Calculated properties

BaLa2HfO6, thin (001)-oriented layer, slab thickness of about 9 Å, indexed in the ordered cell, La atoms nearest the surface replaced with Bi
functional: GGA-PBE
ionization potential: 5.2 eV

Cd9ZnHg2S12 [Cm]
functional: r²SCAN+D4
remark: doubtful: it includes the strain energy of another functional's geometry
energy of formation: -0.7 eV per atom

MnFePtNi [R3m], (11-20) surface, 6.7 Å film
functional: GGA-PBEsol
remark: not the ground state
density of states within about 0.2 eV of the Fermi level: 1.111 states/eV per atom
spin polarisation near the Fermi level: -6.35 %
largest spin moment on one atom: 3.847 μB

PbBrI [R3m], 2D sheet, 1-layer
functional: vdW-DF-cx
cleavage energy: 0.3 J/m²

(100) SnSi2Ge3 surface [I-4m2], H-terminated 8.1 Å slab
functional: GGA-PBE
ionization potential: 4.3 eV

(11-20) CuInO2 surface [P3m1], 5.2-Å-thick slab
functional: SevenNet-0 (machine-learned potential)
surface energy: 0.4 J/m²

Mo2SSe2Te [P-3m1]
functional: DFT-LDA
calculated widest gap near the Fermi level: 0.392 eV
calculated gap between filled and empty levels: 0.392 eV

ZrNi2 [Fd-3m], Y substituting for Zr, 1 in 8
functional: GGA-PBE
substitution energy: 0.1 eV